DFT results

HfO2 [P4_2/nmc], W interstitial by DD-RSH-CAM (remark: this charge state isn't settled) => nearest-neighbour distance dNN of W (neighbour: O), charge +6 1.85 Å, nearest-neighbour distance dNN of W (neighbour: O), charge +4 2.06 Å, nearest-neighbour distance dNN of W (neighbour: O), charge +2 2.11 Å
tetragonal perovskite TiPbO3, substitutional W impurity at the Ti site by DD-RSH-CAM => nearest-neighbour distance dNN of W (neighbour: O), charge +2 1.73 Å, displacement of W from the lattice site in charge state +2 0.19 Å, nearest-neighbour distance dNN of W (neighbour: O), charge +1 1.73 Å, displacement of W from the lattice site in charge state +1 0.14 Å, nearest-neighbour distance dNN of W (neighbour: O), charge 0 1.72 Å, displacement of W from the lattice site in charge state 0 0.10 Å
YAG (Al5Y3O12) [Ia-3d], substitutional W impurity at the Y site by DD-RSH-CAM => nearest-neighbour distance dNN of W (neighbour: O), charge 0 2.23 Å, displacement of W from the lattice site in charge state 0 0.00 Å, nearest-neighbour distance dNN of W (neighbour: O), charge -1 2.27 Å, displacement of W from the lattice site in charge state -1 0.15 Å
cubic SrTiO3 [Pm-3m], W on Ti's site by r2SCAN => nearest-neighbour distance dNN of W (neighbour: O), charge +2 1.90 Å, displacement of W from the lattice site in charge state +2 0.00 Å
ordered Hf0.5Zr0.5O2 [P2_1], substitutional W impurity at the Zr site, an ordered alloy by HSE06 => nearest-neighbour distance dNN of W (neighbour: O), charge +2 1.81 Å, displacement of W from the lattice site in charge state +2 0.04 Å, nearest-neighbour distance dNN of W (neighbour: O), charge +1 1.93 Å, displacement of W from the lattice site in charge state +1 0.04 Å, nearest-neighbour distance dNN of W (neighbour: O), charge 0 2.03 Å, displacement of W from the lattice site in charge state 0 0.06 Å
beta-Ga2O3, W interstitial by DD-RSH-CAM (remark: this charge state isn't settled) => nearest-neighbour distance dNN of W (neighbour: O), charge +6 1.76 Å, nearest-neighbour distance dNN of W (neighbour: O), charge +5 1.93 Å, nearest-neighbour distance dNN of W (neighbour: O), charge +4 1.99 Å, nearest-neighbour distance dNN of W (neighbour: O), charge +3 1.98 Å, nearest-neighbour distance dNN of W (neighbour: O), charge +2 1.98 Å
rhombohedral NbLiO3 [R3c], substitutional W impurity at the Li site by r2SCAN (remark: this charge state isn't settled) => nearest-neighbour distance dNN of W (neighbour: O), charge +3 1.85 Å, displacement of W from the lattice site in charge state +3 0.30 Å, nearest-neighbour distance dNN of W (neighbour: O), charge +2 1.96 Å, displacement of W from the lattice site in charge state +2 0.31 Å, nearest-neighbour distance dNN of W (neighbour: O), charge +1 1.96 Å, displacement of W from the lattice site in charge state +1 0.36 Å